DFT results

1. tetragonal ZrZn2Ga (111) [P4/mmm, no. 123]: r2SCAN (remark: on (111), with the saddle 0.23 eV below the gas) activation barrier Ea for dissociative adsorption of H2O(g) calculated with the r2SCAN functional 0.00 eV
2. Hf2TiSi2 [P4/mbm], (201) surface: r2SCAN (remark: on (201), with the saddle 0.64 eV below the gas) activation barrier Ea for dissociative adsorption of H2O(g) calculated with the r2SCAN functional 0.00 eV
3. cubic TiTaOs2 (110) [Fm-3m, no. 225]: r2SCAN (remark: on (110), with the saddle 0.74 eV below the gas) activation barrier Ea for dissociative adsorption of H2O(g) calculated with the r2SCAN functional 0.00 eV
4. cubic Nb3Sn (110): r2SCAN (remark: on the first side of (110), with the saddle 0.89 eV below the gas) activation barrier Ea for dissociative adsorption of H2O(g) calculated with the r2SCAN functional 0.00 eV
5. tetragonal Bi2O2Te (100) [I4/mmm, no. 139]: r2SCAN (remark: on (100), with the saddle 0.24 eV below the gas) activation barrier Ea for dissociative adsorption of H2O(g) calculated with the r2SCAN functional 0.00 eV
6. rhombohedral HfTiCN (10-14) [R3m, no. 160]: r2SCAN (remark: on the second side of (10−14), with the saddle 0.59 eV below the gas) activation barrier Ea for dissociative adsorption of H2O(g) calculated with the r2SCAN functional 0.00 eV
7. cubic W (100) [Pm-3n, no. 223]: r2SCAN (remark: on (100), with the saddle 0.72 eV below the gas) activation barrier Ea for dissociative adsorption of H2O(g) calculated with the r2SCAN functional 0.00 eV
8. ZrTi5C6 [C2/m], (131) surface: r2SCAN (remark: on (131), with the saddle 0.35 eV below the gas) activation barrier Ea for dissociative adsorption of H2O(g) calculated with the r2SCAN functional 0.00 eV